Computed values

Ge2ON2 [Cmc21]
functional: r²SCAN
compression modulus: 85 GPa

Fe2MnY3C6 [Amm2, #38]
functional: r²SCAN
volume: 12.5 Å^3/atom

Zn3V2N5 [Cmc21]
functional: r²SCAN
calculated band gap: 0.25 eV

HfNa2S3 [C2/m, #12]
functional: r²SCAN
compression modulus: 48 GPa

HgZn4Se5 [P21]
functional: r2SCAN+rVV10
compression modulus: 64 GPa

Ni9Ge [P4/mmm, #123]
functional: r²SCAN
compression modulus: 216 GPa

In [R-3m, #166], non-spin-polarized
functional: r²SCAN
enthalpy of formation: 0.00 eV/atom

MnAcNdLaPO3Te [R-3m, #166]
functional: HSE06
remark: 4f moments left out
net magnetic moment μ: 0.00 μB per atom

CuKO2 [Fd-3m, #227]
functional: r2SCAN+U
shear modulus of elasticity: 56 GPa
Young's modulus E: 143 GPa

GeSeS [P-1, #2]
functional: r2SCAN+rVV10
theoretical density: 3.80 g/cm^3
E_compound − E_competing phases: 0 meV/atom
atomization energy per atom: 3.63 eV/atom
experimental value: GeSeS (α): density 4 g/cm³

AlYAs2 [P21/c, #14]
functional: r2SCAN+rVV10
volume: 23.9 Å^3/atom

Rh2Mg2O5 [Pbam, #55]
functional: r²SCAN
volume: 10.0 Å^3/atom